Crystal, Space group, System, Method, Calculated band gap [eV]
Mg1 Pd2 Sr1(10-10) surface, R-3m, film thickness 7.8 Å, r²SCAN, 0.00
Pd2 Y3 Zn1(10-10) surface, P-3m1, film thickness 12.8 Å, HSE06, 0.00
Na1 S1 Sb1 Se1, P2/m, -, HSE06, 1.30
Sc3ZnAl3Si2, P-62m, "(10-10) surface, 11.6 Å film", PBEsol, 0.00